- tetragonal ordered GaP<sub>0.6</sub>As<sub>0.4</sub> (I-4m2, tetragonal): DFT (r2SCAN) bulk modulus 82 GPa